barium copper titanium sulfide (BaCu₂TiS₄) (I222, No. 23), at p = 3 GPa by N12 => conduction-band effective mass 0.64 m_e
intermetallic Mo₂AlCo₅ (Amm2, No. 38) by HSE => calculated bandgap energy 0.00 eV
platinum telluride (Pt₃Te₂) (R32, No. 155), (112̄0)-plane biaxial strain: +1.5%, cell clamped out of plane by r²SCAN => electronic DOS in a window of about ±0.2 eV centered on the Fermi energy 0.313 states/eV per atom, strain energy 7.328 meV atom⁻¹, average in-plane stress (tensile positive) 3.555 GPa
Hf3MoN3 (R3m), at 6 GPa by GGA-PBEsol => electronic DOS in a window of about ±0.2 eV centered on the Fermi energy 0.752 states/eV per atom
Sn₂C₃Si₃ (Amm2, No. 38) by SCAN+rVV10 => enthalpy of formation 0.80 eV per atom
Ni7Pd2 (P-62m) by PET-OMat-S (machine-learned potential) => atomic volume 12.1 Å^3/atom
lead magnesium selenide (Pb₃Mg₂Se₅) (R3̄m, No. 166), (112̄0) biaxial strain, ε = +1% by r²SCAN => strain energy 1.508 meV atom⁻¹, average in-plane stress (tensile positive) 0.956 GPa
CaZn3O4 (Cm) by GGA-PBEsol => lowest Γ-point phonon frequency excluding acoustic modes (imaginary reported as negative) 85.51 1/cm
GaAl₄N₂P₃ (I4̄m2, No. 119) by r²SCAN => atomic volume 15.7 Å^3/atom
Sr2GeS3 (C2/c) by HSE => E_onset (α = 10 μm⁻¹) 3.398 eV, reflectance at 589 nm 20.00 %, RI at 589 nm 2.618, optical constant k at λ = 589 nm 0.000, RI at 193 nm 1.315, optical constant k at λ = 193 nm 1.598
Ga6N2P3Sb (Pm) by GGA-PBEsol => atomic volume 17.9 Å^3/atom
antiperovskite Sr₃SnO, (001) biaxial strain, ε = -3% by GGA-PBEsol => strain energy 17.72 meV atom⁻¹, average in-plane stress (tensile positive) -3.840 GPa
Ba5V5O14 (P-3m1), +1% biaxial strain in the (0001) plane by r²SCAN => total magnetic moment per atom 0.29 Bohr magnetons per atom
K2CdSnI6 (R3), +2% biaxial strain in the (0001) plane by GLLB-SC => hole effective mass mh* harmonically averaged over directions 0.830 m_e
palladium silicide (Pd₂Si) (P6₃/mmc, No. 194), same cell size and shape as Co₂Si by SCAN => electronic DOS in a window of about ±0.2 eV centered on the Fermi energy 0.297 states/eV per atom
intermetallic ZrNi₂Hg₃ (P6/mmm, No. 191) by vdW-DF2 => electronic DOS in a window of about ±0.2 eV centered on the Fermi energy 0.869 states/eV per atom
LuInSe2 (R-3m) by SevenNet-0 (machine-learned potential) (remark: without LO-TO splitting) => highest optical phonon frequency at Γ 157 1/cm
Fe₂BC₃ (Fmm2, No. 42) by GGA-PBEsol => lowest Γ-point phonon frequency excluding acoustic modes (imaginary reported as negative) 105.9 1/cm
intermetallic Hf₄MnRh₃ (P4/mmm, No. 123), ε_[110] = +2.4%, uniaxial by r²SCAN => unit-cell edge length a 3.279 angstrom, c lattice constant 12.60 angstrom, crystal density 13.22 g/cm3, mean nearest-neighbour (NN) spacing 2.746 angstrom, shortest Hf nearest-neighbour distance 2.729 angstrom, distance from Hf to its farthest first-shell neighbor 3.279 angstrom
intermetallic FePd₂PtNi₄ (Pmmm, No. 47), same cell size and shape as FeCo₂PtNi₄ by GGA-PBEsol => total magnetic moment per atom 0.74 Bohr magnetons per atom
intermetallic Mg₄In₃Ga (P4/mmm, No. 123) by AM05 => enthalpy of formation -0.12 eV per atom
Sr₂Ca₂Sb₂S (I4/mmm, No. 139), +6.75% shear deformation between [001] and [110] by HSE => calculated bandgap energy 1.33 eV
intermetallic SrMgAg₂In₂ (P3̄m1, No. 164) by WC => electronic DOS in a window of about ±0.2 eV centered on the Fermi energy 0.427 states/eV per atom
intermetallic NbRu₂Zn (Fm3̄m, No. 225) by r²SCAN => atomic volume 14.5 Å^3/atom
intermetallic PtPd₃Fe₄ (I4/mmm, No. 139) by EAM (force field) => c44 88.98 GPa, νH 0.357, longitudinal sound velocity vl (polycrystalline) 4.677 km/s, aggregate shear-wave velocity VS 2.203 km/s, Debye temperature from elastic constants 312.6 K
intermetallic Fe₄CoPd₂Ni (I4/mmm, No. 139), (001) biaxial strain, ε = +2.4% by HSE => calculated bandgap energy 0.00 eV
intermetallic Zr₃TaPt₄Pd₈ (I4/mmm, No. 139) by GAM => electronic DOS in a window of about ±0.4 eV centered on the Fermi energy 0.924 states/eV per atom
scandium bismuth phosphide (Sc₆Bi₂P) (P6̄2m, No. 189) by MACE-MPA-0 (machine-learned potential) => lowest Γ-point phonon frequency excluding acoustic modes (imaginary reported as negative) 68.32 1/cm
CoNi7Si2Ge2 (Pm), at 15 GPa by PET-OMat-S (machine-learned potential) => atomic volume 10.6 Å^3/atom
intermetallic HfCu₂Zn (P4/mmm, No. 123) by SCAN => calculated bandgap energy 0.00 eV
intermetallic MgSc₂Rh (P4/mmm, No. 123) by PET-OMat-S (machine-learned potential) => atomic volume 20.2 Å^3/atom
zirconium tantalum niobium germanide (Zr₂TaNbGe₂) (Immm, No. 71), (001)-plane biaxial strain: +2.4%, cell clamped out of plane by GGA-PBEsol (remark: doubtful: the average over energy may be far from the value at the Fermi level itself, and can even change the other way) => electronic DOS in a window of about ±0.2 eV centered on the Fermi energy 0.513 states/eV per atom